[HSE06 hybrid DFT] nitrogen in place of oxygen plus added hydrogen close to where amorphous Al2O3 meets the (001) surface of bixbyite-phase In2O3, 2.5 Å into the bixbyite In2O3 from interface 1 (remark: one site in one model; one charge is only metastable; the passivant doesn't stay bonded at the defect; includes a wider rearrangement of the stack; an unsure charge correction; its depth differs with its charge; this method missed its lab check): +4/+3 ionization level above the VBM of bixbyite In2O3 = 2.86 eV